Simulation summary

monoclinic ordered In0.5Ga0.5As (space group Cm), (001) biaxial strain, ε∥ = -3%, ε⊥ = 0 / PET-MAD-S 1.6 (machine-learned potential) / energy relative to the unstrained cell: 21.29 meV/atom / mean in-plane stress, positive in tension: -4.749 GPa
BiSb5Te6 (space group P3m1), +0.5% uniaxial strain along [11-20] / PBE+D3(BJ) / energy relative to the unstrained cell: 0.129 meV/atom / uniaxial stress, positive in tension: 0.270 GPa
Ti2NBr (space group Pmm2), -0.75% biaxial strain in the (001) plane / MACE-MPA-0 (machine-learned potential) / energy relative to the unstrained cell: 0.980 meV/atom / mean in-plane stress, positive in tension: -1.481 GPa
brookite TiO2 (space group Pbca), +2.4% biaxial strain in the (001) plane / rigid-ion Morse (force field) / energy relative to the unstrained cell: 13.87 meV/atom / mean in-plane stress, positive in tension: 8.370 GPa
monoclinic IrPtSi2 (space group P2_1/m), +0.75% (001) biaxial strain / PET-OMAD-S (machine-learned potential) / energy relative to the unstrained cell: 1.768 meV/atom / mean in-plane stress, positive in tension: 2.497 GPa
α-quartz SiO2 (space group P3221), -1.2% uniaxial strain along [0001] / SevenNet-l3i5+D3(BJ) (machine-learned potential) / energy relative to the unstrained cell: 0.579 meV/atom / uniaxial stress, positive in tension: -1.209 GPa
h-ScN (space group P63/mmc), -2% uniaxial strain along [0001] / revPBE+D3(BJ)-ATM / energy relative to the unstrained cell: 5.999 meV/atom / uniaxial stress, positive in tension: -7.552 GPa
orthorhombic Ag3Cu3Sn2 (space group Pmm2), -1% (001) biaxial strain / PET-OMAD-S (machine-learned potential) / energy relative to the unstrained cell: 1.081 meV/atom / mean in-plane stress, positive in tension: -1.340 GPa
chalcopyrite BeSnAs2 (space group I-42d), +1% uniaxial strain along [110] / DFT-PBEsol / energy relative to the unstrained cell: 0.767 meV/atom / uniaxial stress, positive in tension: 1.117 GPa
ordered Hf0.8Zr0.2S2, free-standing 2D crystal, in-plane uniaxial ε = +3%, ⊥ shortest lattice translation / DFT (LDA) / energy relative to the unstrained cell: 7.899 meV/atom / uniaxial stress, positive in tension: 2.352 N/m
orthorhombic Sc3InAlN5 (space group Imm2), +1.5% (001) biaxial strain / PET-OMat-S (machine-learned potential) / energy relative to the unstrained cell: 6.760 meV/atom / mean in-plane stress, positive in tension: 6.225 GPa
rock-salt InSb (space group Fm-3m), +1.5% biaxial strain in the (001) plane, other dimensions held / SevenNet-l3i5 (machine-learned potential) / energy relative to the unstrained cell: 4.583 meV/atom / mean in-plane stress, positive in tension: 1.622 GPa